First-principles data

Compound  Space group  Case  Method  Remark  Result
indium gallium zinc oxide (ZnInGaO4)  #160  Mg interstitial  a hydrogen-like model (on r2SCAN's band mass)  a hydrogen-like estimate  distance of the deepest charge transition level from the closer band edge, calculated with DD-RSH-CAM 0.11 eV
Mo7Cr intermetallic  #166  (12-32) face  r²SCAN  -  work function Φ 4.02 eV
germanium monosulfide (GeS)  #63  -  optB86b-vdW  -  magnetic moment 0.00 Bohr magnetons per atom
calcium titanium oxide Ca3Ti2O7  #36  Na substituting for Ca  r2SCAN, against HSE06's band edges  -  donor ionization energy 3.10 eV; acceptor ionization energy 0.96 eV; depth of the defect's deepest level from the nearer band edge 0.96 eV